Simulation summary

crystal; symmetry; case; functional; result
Mg3BN3; P63/mmc; -; DFT-PBEsol; "elastic stiffness c33 229.3 GPa; elastic stiffness c44 25.70 GPa; ν_VRH 0.344; polycrystalline longitudinal sound velocity 8.016 km/s; transverse sound velocity vt of the polycrystalline aggregate 3.909 km/s; Debye temperature ΘD from the average sound velocity 565.1 K"
AgAlSe2; P42/m; -; DFT-HSE06; "elastic stiffness c33 42.62 GPa; elastic stiffness c44 1.93 GPa; ν_VRH 0.227; polycrystalline longitudinal sound velocity 1.796 km/s; transverse sound velocity vt of the polycrystalline aggregate 1.067 km/s; Debye temperature ΘD from the average sound velocity 110.2 K"
PbTl2Se2O8; R-3m; -; DFT-r2SCAN; "elastic stiffness c33 52.71 GPa; elastic stiffness c44 13.03 GPa; ν_VRH 0.362; polycrystalline longitudinal sound velocity 2.739 km/s; transverse sound velocity vt of the polycrystalline aggregate 1.275 km/s; Debye temperature ΘD from the average sound velocity 167.9 K"
LuGaSn2; P4/nmm; -; DFT-PBEsol; "elastic stiffness c33 107.2 GPa; elastic stiffness c44 22.13 GPa; ν_VRH 0.339; polycrystalline longitudinal sound velocity 3.341 km/s; transverse sound velocity vt of the polycrystalline aggregate 1.649 km/s; Debye temperature ΘD from the average sound velocity 196.0 K"
SiSb4Te7; P-3m1; -; r²SCAN+rVV10; "elastic stiffness c33 35.79 GPa; elastic stiffness c44 22.25 GPa; ν_VRH 0.218"
KHF2; P63/mmc; -; Hartree-Fock; "elastic stiffness c33 46.10 GPa; elastic stiffness c44 3.19 GPa; ν_VRH 0.375; polycrystalline longitudinal sound velocity 3.992 km/s; transverse sound velocity vt of the polycrystalline aggregate 1.787 km/s; Debye temperature ΘD from the average sound velocity 229.3 K"
Zr4Si2CN; P-3m1; -; DFT-r2SCAN; "elastic stiffness c33 295.9 GPa; elastic stiffness c44 127.4 GPa; ν_VRH 0.251; polycrystalline longitudinal sound velocity 7.116 km/s; transverse sound velocity vt of the polycrystalline aggregate 4.101 km/s; Debye temperature ΘD from the average sound velocity 539.7 K"
Pb3CdTe4; R-3m; -; DFT-PBEsol; "elastic stiffness c33 65.42 GPa; elastic stiffness c44 24.38 GPa; ν_VRH 0.322; polycrystalline longitudinal sound velocity 2.996 km/s; transverse sound velocity vt of the polycrystalline aggregate 1.536 km/s; Debye temperature ΘD from the average sound velocity 161.9 K"
TiWN; P4/nmm; -; HSE03; "elastic stiffness c33 551.3 GPa; elastic stiffness c44 130.9 GPa; ν_VRH 0.286; polycrystalline longitudinal sound velocity 6.405 km/s; transverse sound velocity vt of the polycrystalline aggregate 3.505 km/s; Debye temperature ΘD from the average sound velocity 511.0 K"
TaPtSe2Te2; P-3m1; -; vdW-DF-C09; "elastic stiffness c33 46.74 GPa; elastic stiffness c44 30.71 GPa; ν_VRH 0.249"
Ti5WMn4; P4/mmm; pressure: 4 GPa; DFT-PBEsol; "elastic stiffness c33 314.8 GPa; elastic stiffness c44 50.47 GPa; ν_VRH 0.376; polycrystalline longitudinal sound velocity 5.989 km/s; transverse sound velocity vt of the polycrystalline aggregate 2.669 km/s; Debye temperature ΘD from the average sound velocity 381.1 K"
Nb5Cu; P4/mmm; -; DFT-PBEsol; "elastic stiffness c33 270.6 GPa; elastic stiffness c44 31.65 GPa; ν_VRH 0.390; polycrystalline longitudinal sound velocity 5.210 km/s; transverse sound velocity vt of the polycrystalline aggregate 2.211 km/s; Debye temperature ΘD from the average sound velocity 292.1 K"